| formula | symmetry | system | functional | result |
|---|---|---|---|---|
| Pt2Cu3 | P42/m, no. 84 | neutral platinum vacancy (VPt), 40-atom cell | HISS | density of electronic states g(E) within roughly 0.4 eV on either side of the Fermi level 0.303 states/eV per atom |
| Sn2Si6C5Ge3 | Pm, no. 6 | neutral germanium vacancy (VGe) (site 3 of 3), 32-atom cell, from the pure elements | PBEsol | formation energy 0.4 eV |
| Y3Co2Sn3 | C2/m, no. 12 | - | r2SCAN | lattice parameter a 16.47 Å; cell length b 4.354 Å; c 5.040 Å; density 6.911 g/cc; avg. NN distance rNN 2.724 Å; β angle of the conventional unit cell 100.0 deg |
| BaMg2As2O8 | R-3, no. 148 | molybdenum replacing arsenic (MoAs), 1 in 8 | PBEsol | net μ_spin per cell 0.936 μB |
| ScZr3Zn8 | P3m1, no. 156 | - | r2SCAN | density of electronic states g(E) within roughly 0.4 eV on either side of the Fermi level 0.870 states/eV per atom |
| Ba2Au3Ga4Ge | C222, no. 21 | silicon replacing gallium (SiGa) (site 2 of 3), 1 in 12 | rev-vdW-DF2 | density of electronic states g(E) within roughly 0.4 eV on either side of the Fermi level 0.468 states/eV per atom |
| clinopyroxene CaZnGe2O6 | C2/c | (001) surface, 5.2 Å film | HSE06 | CBM depth below vacuum 3.4 eV |
| Ba2AuCu | Pmc21, no. 26 | neutral copper vacancy (VCu), 32-atom cell | r2SCAN | largest displacement of a host atom 0.202 Å |